First-principles data

wurtzite CoO(0001) with 5.7 bridging OH per nm² (a model of cobalt's native oxide), reaction MoCl5 → MoCl4* + Cl* at a full inhibitor layer of 3-hexyne (bound by hexyne + H* → C6H11*; 2.8 per nm²), less one molecule per cell,, 1.40 nm² cell
functional: r²SCAN+rVV10
Bader charge of the reacting Co atom at the transition state: 1.23 e
Bader charge of the reacting O atom at the transition state: -0.85 e
Bader charge of the reacting Mo atom at the transition state: 2.20 e
Bader charge of the reacting Cl atom at the transition state: -0.66 e